First-principles data

crystal, method, shortest interatomic distance to Ag at the equilibrium adsorption site (lowest in energy) [angstrom], "adatom height at the lowest-energy site, relative to the outermost atom of the clean surface [angstrom]", QTAIM (Bader) charge at the minimum-energy site [e], "adatom local spin magnetic moment, magnitude, by Hirshfeld analysis at the energetically most favorable site [μB]", hcp-site energy referenced to the fcc site [eV]
isolated Sb adatom on Ag(111), r2SCAN+rVV10, 2.69, 2.04, 0.04, 0.00, 0.052